Sr2PdP3 (space group P21/c) by r2SCAN meta-GGA → mean Bader effective charge Q_B of Sr 1.44 e, mean Bader effective charge Q_B of Pd -0.57 e, mean Bader effective charge Q_B of P -0.77 e